- beta-Si3N4 (P6_3/m), Tc_Si, charge 0, spin 1/2, about Cs symmetry, nucleus: Si with 4 N at 1.71 to 1.75 Å, 3.01 Å from the atom with the most spin, mean of 2 alike: HSE (remark: the isotropic part lacks core polarization) ²⁹Si isotropic hf coupling (A_xx + A_yy + A_zz)/3 1.87 MHz, silicon-29 dipolar hyperfine coupling constant (A∥ − A_iso)/2 -0.67 MHz
- fluorinated monoclinic HfO2(-111) surface (18.3 F/nm²), surface F atom (bonded to 2 Hf; level with the adsorbate-free surface's top heavy atom; one of 2 alike) beside intact adsorbed HfCp(NMe2)3, surface concentration Γ = 0.76 nm⁻²: r2SCAN ΔSCF on r2SCAN+rVV10 geometries (remark: its lab check passed, but had no case like this; the surface is metastable, as it has a lower form; a bond of the surface opens) F 1s core ionization energy (relative to the vacuum level of the surface with no adsorbate, calibrated using one experimental peak) 693.08 eV
- NiSi2 (Fm-3m), fluorite lattice, pulled along [111], free to deform laterally and in shear: r²SCAN Young's modulus E in the linear elastic regime 254 GPa
- an O vacancy holding one H in amorphous Ga-Sn-Zn oxide (Ga:Sn:Zn = 1:2:4), Fermi level at the conduction band minimum, against ½O2 and ½H2: HSE (remark: a learned potential made the glass; not checked against measurements) σ(E_f) over sites, q = +1 0.43 eV
- amorphous InGaZnO4 with 6.9 OH per nm², band of the O-H stretch of weakly hydrogen-bonded OH bonded to Ga and In (one mode per cell) at the reacting site after the step O-H* + SiH3(NiPr2) → O-SiH3* + HNiPr2, 1.2 nm² cell: GGA-PBEsol (remark: one small patch, and a learned potential made the glass; the product may have lower forms) average length of the stretching bonds 0.982 Å
- GaP, Si_Ga–Te_P, charge +1, spin 1/2, about C3v symmetry, nucleus: Ga with 4 P at 2.35 to 2.39 Å, 3.93 Å from the atom with the most spin, mean of 6 alike: DD-PBE0 on HSE06 geometries (remark: this charge is never the stable one) net unpaired spin inside the atomic Voronoi polyhedron 0.018 electrons
- O vacancy with added H near the Al2O3/GaN(0001) interface, Al2O3/GaN interface #2 (N-polar, (000-1)), 1.1 Å on the amorphous Al2O3 side: HSE (remark: one site in one model; the defect moves or rebonds away from this site; a lower structure may be missing; the passivant doesn't stay bonded at the defect; its depth differs with its charge; not checked against measurements) ΔE(passivation) with H2 molecules as the source or sink of atoms, for ε_F at midgap in GaN (negative values exothermic) 0.59 eV
- oxidation of the Si–C bond in Si(OH)F2-CH3 (a cluster model of a low-k organosilicate dielectric) by aqueous H2O2, 3 extra explicit H2O, [etchant] = 1 M, multistep oxidation pathway: LC-ωPBE-D3(BJ)/SMD//B3LYP-D4 (remark: this method missed its lab check) free energy of activation ΔG_act (25 °C, max. rise from reactants or any prior minimum) 168.4 kJ/mol, log10 of the Eyring rate constant per bond (s⁻¹) at 25 °C and 1 M etchant -16.7
- the reaction MoOCl4* → MoCl4* + O* on Si-terminated tetragonal MoSi2(112) precovered with 16.9 Si per nm², 1.24 nm² cell: harmonic transition-state theory on r2SCAN+rVV10//rev-vdW-DF2 (remark: the same calculation in rev-vdW-DF2 missed its lab check on clean surfaces' barriers; the layer has a lower arrangement that the search missed; the surface itself rearranges; counts from the reactant's rearranged layer; only an estimate, as no saddle converged) log10 of the fraction of gas-phase collisions with the surface that lead to reaction at 300 °C 0.0
- ordered Hf0.5Zr0.5O2 (Pc), Al_Zr–La_Hf, polar orthorhombic phase, Hf and Zr in alternate (001) planes, charge -2, atom: Hf with 7 O at 1.99 to 2.31 Å, 3.8 Å from the defect: PBEsol ΔSCF on r2SCAN geometries (remark: such values missed their lab check, which had only other elements; the frozen core may make Hf's shifts 10 to 20% too large) ΔE_B(Hf 4f) relative to the perfect crystal -0.53 eV
- Al(CH3)2 adsorbed on Al-terminated θ-CuAl2(001) precovered with 1.1 iPr-amd per nm², 1.83 nm² cell, iPr-amd: N,N'-diisopropylacetamidinate: rev-vdW-DF2 d(Al_ads–Cu_surf), shortest 2.54 Å, nearest-neighbor distance from adsorbate Al to surface Al 2.79 Å, d_max(Al-C) within the adsorbate 2.02 Å, d_max(C-H) within the adsorbate 1.11 Å
- InP, diffusion of interstitial hafnium, path: the lowest for long-range travel, charge +4: r²SCAN (remark: this method missed its lab check) activation volume for migration (positive when the barrier increases with pressure) 2.2 Å³, strain derivative of the migration barrier for biaxial strain in the (001) plane (tensile positive) -9 meV/%, smallest signed change in migration barrier per unit tensile strain over all orientations, uniaxial stress along [110] -28 meV/%, highest change in migration barrier per unit tensile strain over all orientations, uniaxial stress along [110] 19 meV/%
- bare Ge(100), with buckled dimers (p(2×2)), reaction SiH2Cl2 → SiH2Cl* + Cl* (dissociative adsorption), 1.28 nm² supercell: transition-state theory on HSE06-D3(BJ)//r2SCAN+rVV10 (remark: r2SCAN+rVV10 missed its lab check on barriers; a barrierless path may exist) log10 r (r in s⁻¹ per free site), from the gas phase at 1 Torr and 100 °C 4.7, log10 r (r in s⁻¹ per free site), from the gas phase at 1 Torr and 200 °C 3.8, log10 r (r in s⁻¹ per free site), from the gas phase at 1 Torr and 300 °C 3.3, log10 r (r in s⁻¹ per free site), from the gas phase at 1 Torr and 400 °C 3.0, log10(k/s⁻¹) from the adsorbed state at 100 °C 8.3, log10(k/s⁻¹) from the adsorbed state at 200 °C 8.9
- TiSi (Pnma), diffusion of interstitial molybdenum, b < c < a: optB86b-vdW on r2SCAN geometries (remark: not checked against measurements) migration energy along [010] 0.73 eV, E_m (3D) 1.05 eV, solution energy at the highest saddle point, relative to bulk Mo 5.95 eV, relative energy of the true interstitial configuration, referenced to the most stable configuration with the atom on a host site 0.12 eV, activation energy for migration as a true interstitial, with no stop on a host atom's site 0.60 eV
- amorphous In-Ga-Zn oxide (In:Ga:Zn = 2:3:1), O atom (bonded to 3 In and 1 Ga; 3.11 Å from the defect) at an O vacancy holding one H (charge +1; as H on metal; the missing O was bonded to 1 In, 1 Ga and 1 Zn; nearest metals In at 1.7 Å, Zn at 2.1 Å, Ga at 2.4 Å, In at 3.2 Å and In at 3.4 Å): r²SCAN (remark: such values missed their lab check; a learned potential made the glass; includes a lasting rearrangement of the glass; the sign means little, as η is near 1) nuclear quadrupole coupling constant C_Q of ¹⁷O 2.41 MHz, EFG tensor asymmetry 0.99
- interstitial H in amorphous In-Mg-O with an In/Mg atomic ratio of 5/1, avg. over sites: HSE (remark: a learned potential made the glass; not checked against measurements; the RPA puts such levels lower in energy; some of its traps are shallow in r2SCAN, and may ionise in a larger cell) (1-/1+) level's depth below the conduction band minimum -1.04 eV, trap depth below E_C of the (+1/-1) level, after any downhill migration hop in each charge state -1.04 eV
- amorphous Hf2Si2O5N2, reaction Si-O + H2 → Si-H + H-O of one molecule with one Si-O bond, at one 1.59 Å bond picked as typical, with the attacked Si bonded to 2 O and 2 N, and the leaving O to 1 Si and 1 Hf at an angle of 171° to the bond: PBE0-D3(BJ) on r2SCAN+rVV10 geometries (remark: a learned potential made the glass) computed band gap E_g at Γ of the pristine host (no molecule present) 4.85 eV, computed Γ–Γ gap of the periodic cell at the reactant-complex geometry 4.85 eV
- Al8SbAs7 (F-43m), Br on As's site, an ordered alloy, on the 24g site with 4 Al neighbours at a mean 2.47 Å, with the pure elements as reservoirs: rev-vdW-DF2 with HSE06 band edges (remark: not checked against measurements) energy of defect formation with the Fermi level at the gap centre 1.19 eV, preferred defect charge q with the electron chemical potential at mid-gap 2 e
- product complex of the gas-phase reaction MoH2Cp2 + SiH(NH2)3 → MoH3Cp + Si(NH2)3(cyclo[CHCHCHCHCH]), singlet; second reactant: a molecular model of a hydride on nitride; surface modeled: silicon nitride: ωB97M-V//ωB97X-D3(BJ) (remark: not checked against measurements) 298 K enthalpy referenced to the isolated reactants 63.7 kJ/mol
- AlSb, Ge_Al, q = -1, Ge relaxed into a vacancy–Ge_i-like complex, phonon–electron scattering omitted, n_def = 1 × 10^20 cm^-3: PBEsol (partly with r2SCAN force constants) + T-matrix and Boltzmann transport (remark: the same calculation in r2SCAN missed its lab check on dopants that give free carriers; the defect's scattering is probably a little low; from a small supercell, whose images affect the defect strongly) average phonon-defect scattering rate at 0.5 THz 0.18 ns⁻¹, average phonon-defect scattering rate at 1 THz 7.3 ns⁻¹, average phonon-defect scattering rate at 1.5 THz 94 ns⁻¹, average phonon-defect scattering rate at 2 THz 88 ns⁻¹, average phonon-defect scattering rate at 3 THz 45 ns⁻¹
- one Pt adatom on adsorbate-free wurtzite ZnO(10-10): r2SCAN+rVV10 (remark: this method missed its lab check on barriers; the adatom is metastable, as it's lower once it enters or rearranges the surface; the program warned about an electronic state) E_d (hopping, second easiest direction) 1.332 eV
- the aqueous cleavage of the Ge-Ge bond of GeH-Ge at a corner of a ten-atom cage cut from germanium and capped with H, as on a (111) face (a cluster model of germanium) by HF, 3 further explicit waters, etchant at 1 mol/L, dissociative path: LC-ωPBE-D3(BJ)/SMD//B3LYP-D4 (remark: this method missed its lab check; ωB97M-V's barriers for Ge and SiGe are far above those from measured etch rates) free energy of activation ΔG_act (25 °C, max. rise from reactants or any prior minimum) 178.7 kJ/mol, log10 of the Eyring rate constant per bond (s⁻¹) at 25 °C and 1 M etchant -18.5
- beta-Ga2O3 (C2/m), interstitial O, net spin 1 μB at charge +1 and 0 μB at charge 0: DD-r2SCAN (remark: such values missed their lab check) E_em for electron capture at q = +1 (vertical, if radiative) 1.58 eV, Franck-Condon photoionization energy for electron release from charge 0 5.03 eV
- gaseous Si(OH)(OMe)3, name: hydroxytrimethoxysilane: binary-encounter-Bethe (BEB) theory on G0W0 levels//ωB97X-D3(BJ) (remark: not checked against measurements) k_iz (Maxwellian, T_e = 2 eV) 2.3e-16 m³/s, k_iz (Maxwellian, T_e = 3 eV) 2.4e-15 m³/s, k_iz (Maxwellian, T_e = 5 eV) 1.8e-14 m³/s, k_iz (Maxwellian, T_e = 10 eV) 1.1e-13 m³/s
- m-ZrO2, Os_Zr, defect charge +1, electron spin 3/2, point symmetry ~C1: r2SCAN on HSE06 geometries total net spin on oxygen atoms 0.90 electrons, total net spin on osmium atoms 2.02 electrons, total net spin on zirconium atoms 0.07 electrons
- (100) surface of TiN, initially bare, where 8.4 N per nm² are each replaced by 2 O, recoil ejection of O from the surface, O atom 0.21 Å below the topmost atom, with 3 O-Ti bonds to the surface, recoil along the outward surface normal, 0.71 nm² cell, 0 K: RPBE on r2SCAN geometries (remark: not checked against measurements) rigid dissociation energy for loss of neutral O (no atoms relaxed) 8.61 eV
- Ni (Fm-3m), open step along [11-2] on the (111) surface, unreconstructed, one layer high: r2SCAN+rVV10 on rescaled PBEsol geometries (remark: this method missed its lab check) step energy ratio β/β_B (per unit length, B = close-packed step with a triangular microfacet) 1.23, formation energy per unit step length extrapolated to the non-interacting step limit from terrace widths between 4.9 and 12.2 Å 207.2 meV/Å
- diffusion of thorium atoms along the Σ9 coincidence-site-lattice symmetric tilt boundary (221)[1-10] in fcc iridium: GGA-PBEsol (remark: the same calculation in r2SCAN missed its lab check) energy of the segregated solute minus that at its most stable site in bulk Ir -3.27 eV
- Si on Se's site in free-standing monolayer 1T-HfSe2: dielectric-dependent range-separated hybrid r2SCAN maximum stable defect charge q_max 2 e, minimum stable charge state -2 e
- SiCl3N(CH3)2* dissociation to SiCl2N(CH3)2* + Cl* on the Ti5Si3(0001) surface exposing both Si and Ti: RPBE//rev-vdW-DF2 (remark: the program warned about an electronic state; the saddle is mainly another motion than the bond's breaking; the top lies below the separated reactants or products) apparent activation energy relative to the gas-phase reactant 0.25 eV
- bare (110) surface of rutile GeO2, etch step NF3(g) → F (on 1 Ge) + NF2 (on 1 O) (NF3 breaking its N-F bond), cell area 1.07 nm²: transition-state theory on rev-vdW-DF2//r2SCAN+rVV10 (remark: not checked against measurements; sensitive to the slab's thickness) log₁₀ of the barrier-crossing rate (s⁻¹ per free site) from the gas phase at 25 °C and 1 Torr 1.0, log₁₀ of the barrier-crossing rate (s⁻¹ per free site) from the gas phase at 250 °C and 1 Torr 1.1, log₁₀ of the barrier-crossing rate (s⁻¹ per free site) from the gas phase at 600 °C and 1 Torr 1.4, log10(k/s⁻¹) for barrier crossing from the adsorbed state at 25 °C 7.6, log10(k/s⁻¹) for barrier crossing from the adsorbed state at 250 °C 9.4, log10(k/s⁻¹) for barrier crossing from the adsorbed state at 600 °C 10.3
- zircon (ZrSiO4), Al_Si–V_O, charge 0, spin 1/2, about Cs symmetry, nucleus: O with 1 Al at 1.71 Å and 2 Zr at 2.12 to 2.14 Å, 1.71 Å from the atom with the most spin: PBEsol on HSE06 geometries (remark: the sign means little, as η is near 1) ¹⁷O nuclear quadrupole coupling e²Qq/h -2.13 MHz